Simulation summary

| Formula | Symmetry | System | Functional | Remark | Result |
|---|---|---|---|---|---|
| monoclinic HfO2 | - | vacancy on the Hf sublattice next to a substitutional W impurity at the Hf site, spin magnetic moments of 1 and 0 μB in charge states -1 and -2, respectively | HISS | one charge is never the lowest (negative U); such values missed their lab check | vertical emission energy for radiative electron capture at charge state -1 2.75 eV; vertical defect-to-conduction-band transition energy, initial charge -2 6.12 eV |
| ordered Hf0.5Zr0.5O2 | Pc, No. 7 | substitutional La impurity at the Zr site, spin magnetic moments of 2 and 1 μB in charge states +1 and 0, respectively | r2SCAN meta-GGA | the same atoms are lower as another defect; one charge would lose its carrier to a band; such energies were too low in their lab check | vertical emission energy for radiative electron capture at charge state +1 3.62 eV |